Compound	Space group	Case	Method	Remark	Result
Si-I	-	Ir at an interstitial site, spin state with total moment 0 μB for defect charge +1 and 1 μB for defect charge 0	HISS	the spin is unsure; other motions may carry the capture; such barriers missed their lab check, and real ones can be far lower	Marcus capture barrier (electron capture at charge +1) 1.24 eV
α-GaN	-	N-site Si, net spin moment: 1 μB for charge +2, 2 μB for charge +1, metastable defect configuration for charge +1	DD-r2SCAN	it has rearranged away from the named sites; one charge is never the lowest (negative U); the same atoms are lower as another defect; such barriers missed their lab check, and real ones can be far lower	Marcus capture barrier (electron capture at charge +2) 0.05 eV; classical capture barrier from the configuration-coordinate curves (hole capture at charge +1) 2.38 eV; Marcus capture barrier (hole capture at charge +1) 1.03 eV
Ga1 In1 O4 Zn1	P2/m	Zn–vacancy defect pair (Zn(Ga)–Vac(O)), cation-ordered cell, O site with 2 Ga + 2 Zn neighbours and average bond length 1.99 Å, M = 1 μB at charge 0, M = 0 μB at charge -1	HSE	one charge is never the lowest (negative U); from an extrapolated curve; such barriers missed their lab check, and real ones can be far lower	Marcus capture barrier (electron capture at charge 0) 0.19 eV; Marcus capture barrier (hole capture at charge -1) 0.75 eV
α-quartz SiO2	P3221	Si-site Bi, spin state with total moment 1 μB for defect charge 0 and 0 μB for defect charge -1	r²SCAN	other motions may carry the capture; one vibration describes it poorly; such barriers missed their lab check, and real ones can be far lower	Marcus capture barrier (electron capture at charge 0) 1.68 eV
diamond-cubic Ge	-	substitutional Cu, spin state with total moment 2 μB for defect charge -1 and 1 μB for defect charge -2	HISS	the spin is unsure; such barriers missed their lab check, and real ones can be far lower	Marcus capture barrier (electron capture at charge -1) 0.68 eV
alpha-Al2O3	R-3c	Al-site Hf, spin state with total moment 0 μB for defect charge +1 and 1 μB for defect charge 0	HSE	such barriers missed their lab check, and real ones can be far lower	Marcus capture barrier (electron capture at charge +1) 0.01 eV
m-HfO2	-	Au at an interstitial site, spin state with total moment 0 μB for defect charge +1 and 1 μB for defect charge 0	HSE	one charge is never the lowest (negative U); such barriers missed their lab check, and real ones can be far lower	Marcus capture barrier (electron capture at charge +1) 0.04 eV
beta-Ga2O3	C2/m	As on O's site, on the O site with 3 Ga neighbours at a mean 1.87 Å, net spin 1 μB at charge +2 and 0 μB at charge +1, in a metastable form at charge +2	HISS	one charge is never the lowest (negative U); the host also self-traps holes; such barriers missed their lab check, and real ones can be far lower	Marcus capture barrier (hole capture at charge +1) 0.04 eV
β-Si3N4	P63/m	P–H defect pair (P(Si)–H(i)), net spin moment: 0 μB for charge +2, 1 μB for charge +1, metastable defect configuration for charge +2	DD-r2SCAN	a lower electronic state was found; it has rearranged away from the named sites; one charge is never the lowest (negative U); the pair isn't bound at some charges; one vibration describes it poorly; from an extrapolated curve; such barriers missed their lab check, and real ones can be far lower	Marcus capture barrier (electron capture at charge +2) 0.01 eV; Marcus capture barrier (hole capture at charge +1) 0.00 eV
zinc-blende SiGe	F-43m	Mn on Si's site, an ordered alloy, net spin 3 μB at charge 0 and 4 μB at charge -1	r²SCAN	may be a broken-symmetry spin state; such barriers missed their lab check, and real ones can be far lower	Marcus capture barrier (electron capture at charge 0) 0.76 eV; Marcus capture barrier (hole capture at charge -1) 0.40 eV
bixbyite In2O3	Ia-3	vacancy–H defect pair (Vac(O)–H(i)), net spin moment: 1 μB for charge +2, 0 μB for charge +1, metastable defect configuration for charge +2	HSE	one charge is never the lowest (negative U); the pair isn't bound at some charges; one vibration describes it poorly; the host also self-traps holes; from an extrapolated curve; such barriers missed their lab check, and real ones can be far lower	Marcus capture barrier (hole capture at charge +1) 0.02 eV
m-ZrO2	-	Zr-site W, spin state with total moment 1 μB for defect charge +1 and 2 μB for defect charge 0	HISS	such barriers missed their lab check, and real ones can be far lower	Marcus capture barrier (electron capture at charge +1) 0.30 eV
4H-SiC	P63mc	Ta at an interstitial site, spin state with total moment 1 μB for defect charge +2 and 0 μB for defect charge +1	HSE	such barriers missed their lab check, and real ones can be far lower	Marcus capture barrier (hole capture at charge +1) 1.42 eV
hexagonal La2O3	P-3m1	vacancy of La, net spin 0 μB at charge -1 and 1 μB at charge -2, in a metastable form at charge -2	HSE	a lower electronic state was found; one charge is never the lowest (negative U); the carrier changes its orbital on the way; one vibration describes it poorly; such barriers missed their lab check, and real ones can be far lower	Marcus capture barrier (electron capture at charge -1) 0.00 eV
sinoite (Si2N2O)	-	N vacancy defect, spin state with total moment 0 μB for defect charge +3 and 1 μB for defect charge +2	r²SCAN	the same atoms are lower as another defect; one charge is never the lowest (negative U); one vibration describes it poorly; from an extrapolated curve; such barriers missed their lab check, and real ones can be far lower	Marcus capture barrier (electron capture at charge +3) 1.19 eV; Marcus capture barrier (hole capture at charge +2) 0.55 eV
wurtzite AlN	P63mc	N-site Si, net spin moment: 0 μB for charge +5, 1 μB for charge +4, metastable defect configuration for charge +4	HISS	the same atoms are lower as another defect; it has rearranged away from the named sites; one charge is never the lowest (negative U); an unsure charge correction; the carrier changes its orbital on the way; one vibration describes it poorly; such barriers missed their lab check, and real ones can be far lower	Marcus capture barrier (electron capture at charge +5) 0.59 eV; classical capture barrier from the configuration-coordinate curves (hole capture at charge +4) 0.03 eV; Marcus capture barrier (hole capture at charge +4) 0.04 eV